formula  case  functional  remark  d(Ge–O) between the attacked and leaving atoms [angstrom]  separation between the Ge under attack and the incoming molecule's O [angstrom]  d(O_molecule–H_transferred) [angstrom]  distance between the leaving O and the transferred H [angstrom]
vitreous GeO2  reaction Ge-O + CH3OH → Ge-OCH3 + H-O of one molecule with one Ge-O bond, at one 1.74 Å bond picked as typical, with the attacked Ge bonded to 4 O, and the leaving O to 2 Ge at an angle of 126° to the bond, with the molecule beside it, before it reacts  r2SCAN+rVV10  a learned potential made the glass; other bonds change too  1.75  3.88  0.97  4.12